First-principles data

| crystal | symmetry | case | theory | ΔE_sub [eV] |
|---|---|---|---|---|
| ordered CaGa0.5Al0.5 | Cmcm | indium atom occupying a gallium lattice site (InGa), 1 of 8 replaced | DFT-PBEsol | 0.19 |
| ordered Sc0.5In0.5N | Pmma | carbon atom occupying a nitrogen lattice site (CN) (next to 5 In and 1 Sc), 1 of 16 replaced | DFT-r2SCAN | 3.30 |